First-principles data

CsNa2H3 (Immm), neutral hydrogen vacancy (4-fold site), 30-atom simulation cell by r2SCAN+D4 → net spin magnetic moment per cell 1 Bohr magnetons, largest atomic spin magnetic moment 0.018 Bohr magnetons
CuPbF6 (P-1), aluminum substituting for copper, on 1 of 4 sublattice sites by r2SCAN meta-GGA → net spin magnetic moment per cell 2 Bohr magnetons, largest atomic spin magnetic moment 0.766 Bohr magnetons
Zn4Se3Te (Amm2), neutral Zn-on-Te antisite, 32-atom cell by r2SCAN meta-GGA → net spin magnetic moment per cell 2 Bohr magnetons, largest atomic spin magnetic moment 0.230 Bohr magnetons
In6AlP4As3 (Cm), neutral indium vacancy (site 5 of 6), 42-atom simulation cell by vdW-DF-C09 (remark: doubtful) → net spin magnetic moment per cell 0.949 Bohr magnetons
AgBiSF2 (Cmcm), antimony substituting for sulfur, on 1 of 6 sublattice sites by DFT-LDA → net spin magnetic moment per cell 1 Bohr magnetons, largest atomic spin magnetic moment 0.477 Bohr magnetons
Sn3Br2I4 (P-3m1), selenium substituting for bromine, x_Se = 25% by optB88-vdW (remark: doubtful) → net spin magnetic moment per cell 0.483 Bohr magnetons, largest atomic spin magnetic moment 0.154 Bohr magnetons
wolframite-type NiMoO4, fluorine substituting for oxygen (next to 1 Mo and 2 Ni), on 1 of 16 sublattice sites by SOGGA11 (remark: not the ground state) → net spin magnetic moment per cell 7 Bohr magnetons, largest atomic spin magnetic moment 1.444 Bohr magnetons
H2HgNCl (Pmma), neutral H interstitial, 40-atom cell by PBEsol+D3(BJ) → net spin magnetic moment per cell 1 Bohr magnetons, largest atomic spin magnetic moment 0.361 Bohr magnetons